{"formula": "(10-10) surface of β-Si3N4 bearing 4.5 NH2 and 4.5 NH per square nanometer", "case": "band of the N-H stretch of NH bonded to two Si (2 modes per cell) at the reacting site after the step N-H* + HfCl4 → N-HfCl3* + HCl, computational cell 1.3 nm² in area", "xc": "rev-vdW-DF2", "remark": "the product may have lower forms", "average interatomic distance in the bonds that stretch [angstrom]": 1.020}
{"formula": "Ru(0001) with no preadsorbed species", "case": "band of the antisymmetric N-C stretch of CH3 bonded to N (mixed with the rock of CH3 bonded to N; one mode per cell) at the reacting site before the step SiMe3* → SiMe2* + Me* (earlier: SiMe3(NMe2) dissociates at its bond to NMe2), computational cell 1.0 nm² in area", "xc": "PBEsol", "average interatomic distance in the bonds that stretch [angstrom]": 1.456}